Formula & System & Method & Principal ¹³C hyperfine value (smallest in size) [MHz] & Principal ¹³C hyperfine value (middle in size) [MHz] & Principal ¹³C hyperfine value (largest in size) [MHz] & Core-polarization part of the isotropic ¹³C hyperfine coupling [MHz] \\
\hline
4H-SiC & Sc-on-Si substitution (Sc$_{Si}$), 4H polytype, charge 0, spin 1/2, on the quasi-cubic site of Si, about Cs symmetry, nucleus: C with 3 Si at 1.83 to 1.84 Å and 1 Sc at 2.11 Å, 3.57 Å from the atom with the most spin, mean of 2 alike & HSE & -1.33 & -1.69 & 10.2 & -4.21 \\
cubic diamond (C) & Be–Mg defect pair (Be$_{C}$–Mg$_{C}$), charge -1, spin 1/2, about Cs symmetry, nucleus: C with 4 C at 1.49 to 1.55 Å, 1.49 Å from the atom with the most spin & HSE & -15.6 & -17.9 & -19.3 & 1.62 \\